formula	case	functional	remark	distance from Ir to its nearest atom [Å]
excess Ir atom in non-crystalline GeO₂	charge +2 e, most stable site in each amorphous cell, cell-averaged	r2SCAN meta-GGA	this method missed its lab check; a learned potential made the glass	1.96